DFT results

Within RPBE ΔSCF on r²SCAN+rVV10 geometries, a surface Ru atom (bonded to O and 9 Ru, and to C and Cr of the adsorbate; 1.0 Å below the adsorbate-free surface's top heavy atom; one of 2 alike) beside reacted Cr(CO)6 (split into C5CrO5 (on Ru) and CO (on Ru)) on (2×2)-O_hcp/Ru(0001) at θ_O = 0.25 (areal coverage of 0.99 per square nanometer) (remark: its lab check passed, but had no case like this; other products may be lower) is found to have a core-level Ru 3d5/2 binding energy (from the Fermi level, calibrated to one measured line) of 280.07 eV and a core-level Ru 3d5/2 binding-energy shift (relative to the substrate's own line) of 0.07 eV.

Within RPBE ΔSCF on r²SCAN+rVV10 geometries, a surface Ru atom (bonded to 6 Al and 4 Ru, and to Zn of the adsorbate; level with the adsorbate-free surface's top heavy atom; one of 2 alike) beside reacted ZnMe2 (split into CH3Zn (on Ru) and CH3 (on Al and Ru)) on pristine RuAl(110) (areal coverage of 1.00 per square nanometer) (remark: its lab check passed, but had no case like this; its calibration, in a metal, may not carry over; other products may be lower) is found to have a core-level Ru 3d5/2 binding energy (from the Fermi level, calibrated to one measured line) of 278.60 eV.